crystal & space group & functional & result \\
\hline
AgLuSe2 & P-3m1, #164 & HSE & calculated smallest direct band-gap energy Eg,dir 2.61 eV; calculated Eg (with SOC) 1.89 eV; calculated minimum direct band gap with spin-orbit coupling 2.53 eV \\
Nb5Au2 & I4/mmm & r²SCAN & ⟨ε2^inter⟩ (800–2500 nm) 39 \\
K2SmMoO4(PO4) & Ibca & r²SCAN & potassium electric field gradient (Vzz) -2.81 ×10²¹ V/m²; EFG asymmetry (K) 0.38; K quadrupolar coupling constant CQ (absolute value) 4.10 MHz; highest zero-field quadrupole resonance frequency of the K nuclei 2.10 MHz; molybdenum electric field gradient (Vzz) 3.40 ×10²¹ V/m²; EFG asymmetry (Mo) 0.63 \\
Ba2USe2S2 & I4/mmm & r2SCAN+rVV10 & free-carrier plasma frequency 1.33 eV; √⟨v_F²⟩ 2.93 ×10⁵ m/s; ρ·λ 83.5 ×10⁻¹⁶ Ω m²; minimum unscreened plasma frequency 0.27 eV; maximum plasma frequency 1.62 eV; ρ0λ along the best axis 56.5 ×10⁻¹⁶ Ω m² \\